First-principles data

crystal  symmetry  theory  remark  excess enthalpy over a mechanical mixture of P321 CsLaPbF6 and P321 CsLaSnF6 [meV per atom]
Cs2La2SnPbF12  No. 143  B3LYP  doubtful: it includes the strain energy of another functional's geometry  0.449